gas-phase dissociative ionization e⁻ + Ga(MeCp)Me → GaMe + MeCp⁺ + 2 e⁻
functional: CCSD(T)//ωB97X-D3(BJ)
remark: not checked against measurements; a ground state's spin is unsure
minimum energy thermochemically required for the reaction at 0 K: 9.28 eV